Simulation summary

ordered Cs0.75Rb0.25GdSe2 (R-3m, No. 166) | HSE06 (remark: doubtful: it includes the strain energy of another functional's geometry) | energy of mixing from RbGdSe2 and CsGdSe2 in the R-3m structure: 3.387 meV/atom